First-principles data

scalar-relativistic r²SCAN predicts that an isolated pair of neutral Zr and Xe atoms (lowest electronic state found, spin-unrestricted) has an expectation value of S² at a separation of 1.4 Å of 6.02, an expectation value of S² at a separation of 1.5 Å of 1.01, an expectation value of S² at a separation of 1.6 Å of 1.01, an expectation value of S² at a separation of 1.8 Å of 2.44, an expectation value of S² at a separation of 2 Å of 2.44 and an expectation value of S² at a separation of 2.2 Å of 6.01.
scalar-relativistic r²SCAN gives the manganese–palladium neutral-atom pair in isolation (spin treatment: unrestricted, state: lowest found) an expectation value of S² at a separation of 0.25 Å of 3.76, an expectation value of S² at a separation of 0.3 Å of 0.75, an expectation value of S² at a separation of 0.35 Å of 3.75, an expectation value of S² at a separation of 0.4 Å of 3.75, an expectation value of S² at a separation of 0.45 Å of 3.76 and an expectation value of S² at a separation of 0.5 Å of 3.76.